Computed values

Task: estimate the r²SCAN result for BaPbO2 (P21/c).
Answer: mean Bader charge (Ba) 1.54 e, mean Bader charge (Pb) 1.13 e and mean Bader charge (O) -1.34 e

Q: What does r²SCAN give for CdSb₂O₆ (P3̄1m)?
A: The mean Bader charge (Cd) is 1.45 e, the mean Bader charge (Sb) is 3.05 e and the mean Bader charge (O) is -1.26 e.

Q: What does r²SCAN give for NASICON-type BaZr₄P₆O₂₄?
A: The mean Bader charge (Ba) is 1.72 e, the mean Bader charge (Zr) is 2.82 e, the mean Bader charge (P) is 3.91 e and the mean Bader charge (O) is -1.52 e.

Q: What does r²SCAN give for GaZr4N3 (P63/mmc)?
A: The mean Bader charge (Ga) is -1.11 e, the mean Bader charge (Zr) is 1.75 e and the mean Bader charge (N) is -1.96 e.

Task: estimate the r²SCAN result for Ni5Rh6Ga (Immm).
Answer: mean Bader charge (Ni) 0.20 e, mean Bader charge (Rh) -0.27 e and mean Bader charge (Ga) 0.61 e

Q: What does r²SCAN+U give for Ca2CoWO6 (C2/m)?
A: The mean Bader charge (Ca) is 1.62 e, the mean Bader charge (Co) is 1.44 e, the mean Bader charge (W) is 3.18 e and the mean Bader charge (O) is -1.31 e.

Q: What does r²SCAN give for ordered Hf₀.₅Zr₁.₅CSb (P3m1)?
A: The mean Bader charge (Hf) is 1.72 e, the mean Bader charge (Zr) is 1.64 e, the mean Bader charge (C) is -2.23 e and the mean Bader charge (Sb) is -1.10 e.

Task: estimate the r²SCAN result for ordered Hf₀.₇₅Zr₀.₂₅Zn (P4/mmm).
Answer: mean Bader charge (Hf) 1.07 e, mean Bader charge (Zr) 1.08 e and mean Bader charge (Zn) -1.07 e

Q: What does r²SCAN give for Ag₂P₇ (C2/m)?
A: The mean Bader charge (Ag) is 0.23 e and the mean Bader charge (P) is -0.06 e.

Q: What does r²SCAN give for SrNiPdGe2 (I-4m2)?
A: The mean Bader charge (Sr) is 1.40 e, the mean Bader charge (Ni) is -0.22 e, the mean Bader charge (Pd) is -0.66 e and the mean Bader charge (Ge) is -0.27 e.

Task: estimate the r²SCAN+rVV10 result for Cs₂TeO₃ (cesium tellurite) (P321).
Answer: mean Bader charge (Cs) 0.86 e, mean Bader charge (Te) 2.11 e and mean Bader charge (O) -1.28 e

Task: estimate the r²SCAN result for NiRuS4 (P21/c).
Answer: mean Bader charge (Ni) 0.78 e, mean Bader charge (Ru) 0.68 e and mean Bader charge (S) -0.36 e

Q: What does r²SCAN give for PuNdN₂I (P2₁/m)?
A: The mean Bader charge (Nd) is 1.92 e, the mean Bader charge (Pu) is 1.97 e, the mean Bader charge (N) is -1.57 e and the mean Bader charge (I) is -0.76 e.

Q: What does r²SCAN give for Pt₂Pd (I4/mmm)?
A: The mean Bader charge (Pd) is 0.14 e and the mean Bader charge (Pt) is -0.07 e.

Q: What does r²SCAN give for Pt₆PdNi₂Ca₃ (R3̄m)?
A: The mean Bader charge (Ca) is 1.44 e, the mean Bader charge (Ni) is 0.21 e, the mean Bader charge (Pd) is -0.43 e and the mean Bader charge (Pt) is -0.72 e.

Task: estimate the r²SCAN+rVV10 result for Sr₂TlLiBr₆ (R3).
Answer: mean Bader charge (Li) 0.92 e, mean Bader charge (Tl) 0.66 e, mean Bader charge (Sr) 1.60 e and mean Bader charge (Br) -0.80 e